Simulation summary

We ran r2SCAN+rVV10 on anatase TiO₂ co-doped with 1 Dy on Ti and 1 F on O sites per 16 formula units (most stable of the arrangements considered, mechanically free, symmetry Pm) (remark: not checked against measurements; functionals give different space groups) and found that its average bond length dav of Ti is 1.942 angstrom, its smallest nearest-neighbor distance around Ti is 1.846 angstrom, its effective coordination number of Ti is 5.8, its max. Ti displacement from ideal site is 0.19 angstrom, its average bond length dav of Dy is 2.194 angstrom and its smallest nearest-neighbor distance around Dy is 2.114 angstrom.